DFT results

Crystal & System & Functional & Remark & Valence band edge of the top half of the slab, referenced to the vacuum level [eV] & Conduction band minimum of the slab's upper half relative to vacuum [eV] \\
\hline
4H-SiC(112̄0) with 11.2 H per nm² adsorbed onto the initially bare surface & 1.07 nm² slab cell & HSE06//r²SCAN+rVV10 & r2SCAN+rVV10 missed its lab check on level shifts & -5.66 & -2.64 \\